DFT results

Calculations on Sc in place of one Ni atom 0.2 Å below the Al/Ni-terminated NiAl(110) surface (Sc relaxes off the site) with rev-vdW-DF2 (remark: this method missed its lab check on pure metals) yield an E<sub>f</sub>(Sc_Ni) vs. solid Sc and FM bulk Ni of 0.40 eV and an energy change on moving the impurity to this site from an equivalent site 4.2 Å below the surface of -1.48 eV.
Calculations on Nb in place of one Ir atom in the top plane of the Ir(111) surface with BEEF-vdW on rescaled rev-vdW-DF2 geometries (remark: the same calculation in rev-vdW-DF2 missed its lab check on pure metals) yield a Nb-for-Ir substitution energy vs. solid niobium and iridium of -1.76 eV and an energy change on moving the impurity to this site from an equivalent site 4.4 Å below the surface of 0.27 eV.